Within rVV10, VHfS4 (P-6m2) is found to have an E_f of -1.16 eV atom⁻¹.
Ir3P3I5Cl (P31m) was studied in rVV10, where its stiffness matrix element C44 equals 8.14 GPa, its max. Γ phonon freq. (computed cell) equals 432.3 1/cm and its Poisson's ratio (Voigt–Reuss–Hill average) equals 0.314.
monoclinic ordered Hf0.5Zr0.5V5 (#12) (+1.6% biaxial strain parallel to (001), zero out-of-plane strain) was studied in TM, where its N(E) within ~0.4 eV of EF equals 1.669 states/eV per atom.
triclinic CsSeO4 (#2) was studied in r²SCAN, where its E_f equals -1.04 eV atom⁻¹.
HfZr3Ga4Sb4 (I4mm) was studied in r²SCAN, where its ρ equals 7.767 g/cm3, its mean nearest-neighbour distance equals 2.852 angstrom, its a-axis lattice constant equals 5.562 angstrom, its c-axis lattice parameter equals 16.83 angstrom and its average Zr-site bond length (9 nearest neighbors) equals 2.962 angstrom.
orthorhombic Sc2ZrPd2Pt (#71) was studied in PBEsol, where its N(E) within ~0.4 eV of EF equals 0.558 states/eV per atom and its max. Γ phonon freq. (computed cell) equals 234.6 1/cm.
AlB2N3 (Imm2) (+2% biaxial strain in the (010) plane, other dimensions held) was studied in HSE06, where its calculated minimum direct band gap equals 4.915 eV.
Within r2SCAN+D3(BJ), rhombohedral ordered K2S0.5Te0.5 (#166) (at the lattice parameters of Rb4STe) is found to have a calculated band gap of 2.11 eV.